We ran r²SCAN on the 14 non-hydroxyl O atoms (those within 4 Å of the defect) at two interstitial H from a split H2 (charge 0; as one H on metal and a hydroxyl; the metals nearest to either H are Zn at 1.7 Å, Zn at 1.8 Å, Ga at 2.3 Å, Zn at 2.5 Å and In at 2.7 Å) in In-Ga-Zn oxide (amorphous, 1:3:6 metal atomic ratio) (remark: not checked against measurements; a learned potential made the glass) and found that its average defect-induced change in the initial-state O 1s binding energy of the same atoms is 0.08 eV. When the 14 O atoms (those within 4 Å of the defect) at an O vacancy (charge 0; the missing O was bonded to 1 In and 2 Ga; nearest metals Ga at 1.7 Å, Ga at 2.0 Å, In at 2.4 Å, In at 2.9 Å and Ga at 3.7 Å) in non-crystalline In-Ga oxide of metal composition In:Ga = 2:1 is calculated with r²SCAN (remark: not checked against measurements; a learned potential made the glass; it may ionize in a larger cell), the average defect-induced change in the initial-state O 1s binding energy of the same atoms is 0.09 eV.